DFT results

1. BaIrSnO₆ (space group P312): PBEsol (remark: not the ground state) incompressibility 88 GPa
2. N3Cl (space group Cmc21): HSE06+D3 lattice constant a 5.757 Å, unit-cell parameter b 11.75 Å, density 1.737 g cm⁻³, mean distance to the closest neighbouring atom 1.305 Å, minimum distance from Cl to its nearest neighbors 1.719 Å, maximum first-shell bond length around chlorine 1.719 Å
3. Ni4Al3In5 (space group P-43m): r2SCAN (remark: doubtful) N(E) within ~0.4 eV of EF 0.391 states/eV per atom
4. Pb₃Ga₂O₆ (space group I4/mmm): evGW0@r2SCAN computed min. direct gap 2.208 eV